crystal  space group  case  functional  result
KTcF4  P2_1/c, #14  -  r2SCAN+rVV10  heat of formation -2.5 eV atom⁻¹
NiFeO(PO4)  C2/c, #15  transition: Néel  r2SCAN linear response, Monte Carlo  antiferromagnetic ordering temperature T_N from linear-response exchange parameters 298 K
LiMnVF6  P4_2nm, #102  -  r2SCAN+rVV10  magnetization M 0.0 μB per atom
NaMn4SbSe3  Imm2, #44  -  r²SCAN  cell volume per atom 25 Å3/atom